## Li2PbI4 (space group C2/m)
r2SCAN+rVV10 results
hole mass (at 9° from a): 0.61 m_e
hole mass (along b): 0.77 m_e
hole mass (at 9° from the normal to the ab plane): 1.5 m_e

## ScPt4In3 (space group I4/mmm)
r2SCAN results
nearest neighbours (Pt–In): 2.83 Å
nearest neighbours (Sc–Pt): 2.83 Å

## Na2BeH4 (space group Pnma)
r2SCAN results
electrons per atom (filled shells, H 1s): 1.2
band centre from the valence band top (filled shells, H 1s): -1.58 eV

## Cu2AgAu3 (space group P4/mmm)
r2SCAN results
states at the Fermi level: 0.27 per eV per atom

## SnTe2 (tin ditelluride) (space group P-3m1)
r2SCAN+rVV10 results
absorption of a small sphere in water (400 to 700 nm): 13 μm²/μm³
absorption of a small sphere in water (700 to 1350 nm): 4.1 μm²/μm³

## V2Fe2Co2GeSi (space group P-4m2)
r2SCAN results
absorption of a small sphere in water (400 to 700 nm): 6.8 μm²/μm³
absorption of a small sphere in water (700 to 1350 nm): 1.9 μm²/μm³

## RbTlUBr6 (space group P-31c)
r2SCAN+U results
electrons per atom (filled shells, U 5f): 2.8
band centre from the valence band top (filled shells, U 5f): -0.76 eV
electrons per atom (filled shells, Br 4p): 5.3
band centre from the valence band top (filled shells, Br 4p): -1.84 eV

## HfTaCo (space group Fmmm)
r2SCAN results
states at the Fermi level per eV per atom of its element (Hf 5d): 0.79
states at the Fermi level per eV per atom of its element (Ta 5d): 0.63
states at the Fermi level per eV per atom of its element (Co 3d): 0.69